Si_Hf near the interface of amorphous SiO2 capped with orthorhombic Hf0.5Zr0.5O2(100), 4.5 Å into orthorhombic Hf0.5Zr0.5O2 from interface 1, site bonded to 7 O | DFT-HSE06 (remark: one site in one model; this method missed its lab check) | CTL (0/-2) relative to the o-Hf0.5Zr0.5O2 VBM 5.01 eV | (0/-2) defect level below E_C of o-Hf0.5Zr0.5O2 0.56 eV | 0/-2 CTL referenced to the VBM of amorphous SiO2 5.64 eV | E_CBM(a-SiO2) − ε(0/-2) 1.83 eV
an O vacancy with added Cl near the interface of orthorhombic Hf0.5Zr0.5O2(100) on amorphous Al2O3, 0.0 Å into the amorphous Al2O3 from interface 1 | HISS (remark: one site in one model; the same calculation in HSE06 missed its lab check) | CTL (+2/+1) relative to the o-Hf0.5Zr0.5O2 VBM 1.99 eV | CTL (+1/-1) relative to the o-Hf0.5Zr0.5O2 VBM 5.97 eV | CTL (-1/-2) relative to the o-Hf0.5Zr0.5O2 VBM 6.20 eV